Computed values

- β-Si3N4 (0001) surface without adsorbates, O atom (in C2H5O; bonded to C, and to Si of the surface) of reacted EtOH (split into C2H5O (on Si) and H (on N)), surface coverage 0.67 nm⁻²: r2SCAN ΔSCF on r2SCAN+rVV10 geometries (remark: not checked against measurements; the surface is metastable, as it has a lower form; other products may be lower) core-level O 1s binding-energy shift (relative to O bonded to H and C in gaseous EtOH) -1.67 eV, initial-state part of the O 1s shift (relative to O bonded to H and C in gaseous EtOH) 0.41 eV, final-state (screening) part of the O 1s shift (relative to O bonded to H and C in gaseous EtOH) -2.08 eV